Simulation summary

r2SCAN+rVV10 gives CsAlS2 (C2/c) a lowest zone-center optical phonon frequency of 43 cm-1 and a highest phonon frequency at Γ with the non-analytical term correction of 528 cm-1.

DFT-HSE06 predicts that Li2HgI4 (Pmm2, orthorhombic) has a mean atomic volume of 37 Å^3/atom.

r2SCAN, for the best-conducting or the mean polarisation gives K2Au (I4/mcm, tetragonal) a lowest plasmon resonance energy (max-conductivity or avg. polarization) of 1.39 eV.

r2SCAN+D4 gives AlGeTe3 (R-3) a formation energy from the elements of -0.3 eV atom⁻¹.